First-principles data

compound  theory  result
InGaAs (In content 50%)/InAlAs (In content 43.75%), strained to In₀.₅Ga₀.₅As (001)  HSE06 + SOC  conduction-band edge of In₀.₄₃₇₅Al₀.₅₆₂₅As above that of In₀.₅Ga₀.₅As 0.578 eV; valence-band edge of In₀.₅Ga₀.₅As above that of In₀.₄₃₇₅Al₀.₅₆₂₅As 0.297 eV; theoretical band gap E_g of In₀.₅Ga₀.₅As 0.681 eV; theoretical band gap E_g of In₀.₄₃₇₅Al₀.₅₆₂₅As 1.56 eV
SiGe (Ge content 56.25%)/SiGe (Ge content 87.5%), strained to Si₀.₂₅Ge₀.₇₅ (001)  HSE06 + SOC  conduction-band edge of Si₀.₁₂₅Ge₀.₈₇₅ above that of Si₀.₄₃₇₅Ge₀.₅₆₂₅ 0.253 eV; valence-band edge of Si₀.₄₃₇₅Ge₀.₅₆₂₅ above that of Si₀.₁₂₅Ge₀.₈₇₅ -0.251 eV; theoretical band gap E_g of Si₀.₄₃₇₅Ge₀.₅₆₂₅ 0.855 eV; theoretical band gap E_g of Si₀.₁₂₅Ge₀.₈₇₅ 0.856 eV